Within r²SCAN+rVV10, Bi₆Y₅Ba (C2/m, no. 12) is found to have an avg. Bader charge (Ba) of 1.22 e, an avg. Bader charge (Y) of 1.70 e and an avg. Bader charge (Bi) of -1.62 e.

Within r2SCAN, Sc3Ru2Cu (Cmmm) is found to have an avg. Bader charge (Sc) of 1.49 e, an avg. Bader charge (Ru) of -1.66 e and an avg. Bader charge (Cu) of -1.16 e.

PdMn₂Te₄ (Fd3̄m, no. 227) was studied in r²SCAN+rVV10, where its avg. Bader charge (Mn) equals 0.87 e, its avg. Bader charge (Pd) equals -0.19 e and its avg. Bader charge (Te) equals -0.39 e.

Within r2SCAN, Al₂Au₂Cu₃ (C2/m, no. 12) is found to have an avg. Bader charge (Cu) of -0.05 e, an avg. Bader charge (Au) of -1.67 e and an avg. Bader charge (Al) of 1.74 e.

Within r2SCAN, TaV5Pt2 (P-4m2) is found to have an avg. Bader charge (Ta) of 0.71 e, an avg. Bader charge (V) of 0.77 e and an avg. Bader charge (Pt) of -2.28 e.

SnBiTe₂ (Cmcm, no. 63) was studied in r²SCAN+rVV10, where its avg. Bader charge (Bi) equals 0.47 e, its avg. Bader charge (Sn) equals 0.66 e and its avg. Bader charge (Te) equals -0.57 e.

Within r2SCAN, perovskite PdCaH₃ (Pm3̄m, no. 221) is found to have an avg. Bader charge (Ca) of 1.47 e, an avg. Bader charge (Pd) of -0.38 e and an avg. Bader charge (H) of -0.36 e.

Within r²SCAN+rVV10, PuLa₃K₄Te₈ (R3̄m, no. 166) is found to have an avg. Bader charge (K) of 0.80 e, an avg. Bader charge (La) of 1.76 e, an avg. Bader charge (Pu) of 1.64 e and an avg. Bader charge (Te) of -1.26 e.

Within r2SCAN, W₂CaSi₂C (P4/mmm, no. 123) is found to have an avg. Bader charge (Ca) of 1.41 e, an avg. Bader charge (W) of 0.69 e, an avg. Bader charge (Si) of -0.58 e and an avg. Bader charge (C) of -1.62 e.

Al₁₀PdBa₃O₂₀ (C2/m, no. 12) was studied in r2SCAN, where its avg. Bader charge (Ba) equals 1.64 e, its avg. Bader charge (Pd) equals 1.50 e, its avg. Bader charge (Al) equals 2.57 e and its avg. Bader charge (O) equals -1.60 e.

Within r²SCAN+rVV10, Hg₂BaK₂Se₄ (C2/m, no. 12) is found to have an avg. Bader charge (K) of 0.83 e, an avg. Bader charge (Ba) of 1.41 e, an avg. Bader charge (Hg) of 0.29 e and an avg. Bader charge (Se) of -0.91 e.

Hf2CP (R-3m) was studied in r2SCAN, where its avg. Bader charge (Hf) equals 1.93 e, its avg. Bader charge (C) equals -2.18 e and its avg. Bader charge (P) equals -1.67 e.

Sn₂Cs₃Br₇ (I4/mmm, no. 139) was studied in r²SCAN+rVV10, where its avg. Bader charge (Cs) equals 0.87 e, its avg. Bader charge (Sn) equals 1.17 e and its avg. Bader charge (Br) equals -0.71 e.

Within r2SCAN, AuMn₄Ti₅ (P4/mmm, no. 123) is found to have an avg. Bader charge (Ti) of 1.16 e, an avg. Bader charge (Mn) of -1.13 e and an avg. Bader charge (Au) of -1.26 e.

Within r2SCAN, Y2AuAl2 (P4/mbm) is found to have an avg. Bader charge (Y) of 1.48 e, an avg. Bader charge (Au) of -2.57 e and an avg. Bader charge (Al) of -0.19 e.

Ca2SiS4 (Fddd) was studied in r2SCAN, where its avg. Bader charge (Ca) equals 1.55 e, its avg. Bader charge (Si) equals 2.72 e and its avg. Bader charge (S) equals -1.46 e.

Within r²SCAN+rVV10, La₄Te₇ (P4̄2m, no. 111) is found to have an avg. Bader charge (La) of 1.69 e and an avg. Bader charge (Te) of -0.97 e.

Within r2SCAN, AlZnPt₂ (I4/mmm, no. 139) is found to have an avg. Bader charge (Pt) of -1.36 e, an avg. Bader charge (Zn) of 0.59 e and an avg. Bader charge (Al) of 2.13 e.

Within r²SCAN+U, NiMgO₃ (R3̄, no. 148) is found to have an avg. Bader charge (Mg) of 1.75 e, an avg. Bader charge (Ni) of 1.57 e and an avg. Bader charge (O) of -1.11 e.

AuScSnS3 (Cmcm) was studied in r2SCAN, where its avg. Bader charge (Au) equals 0.00 e, its avg. Bader charge (Sc) equals 1.89 e, its avg. Bader charge (Sn) equals 1.17 e and its avg. Bader charge (S) equals -1.02 e.

SnIn₅Ca₆ (Cmmm, no. 65) was studied in r2SCAN, where its avg. Bader charge (Ca) equals 1.31 e, its avg. Bader charge (In) equals -1.24 e and its avg. Bader charge (Sn) equals -1.67 e.

Al₄AuBa₂Si₃ (P4̄m2, no. 115) was studied in r2SCAN, where its avg. Bader charge (Ba) equals 1.20 e, its avg. Bader charge (Au) equals -2.01 e, its avg. Bader charge (Al) equals 1.41 e and its avg. Bader charge (Si) equals -2.00 e.

Be₁₃Ce (Fm3̄c, no. 226) was studied in r2SCAN, where its avg. Bader charge (Ce) equals 1.34 e and its avg. Bader charge (Be) equals -0.10 e.

Within r2SCAN, Zn₂RhSr₂ (C2/m, no. 12) is found to have an avg. Bader charge (Sr) of 1.27 e, an avg. Bader charge (Rh) of -1.40 e and an avg. Bader charge (Zn) of -0.57 e.